DFT results

compound; space group; system; method; electronic DOS in a window of about ±0.2 eV centered on the Fermi energy [states/eV per atom]
IrCr3; Pm-3n; at 5 GPa; rMS-RPBEl; 1.390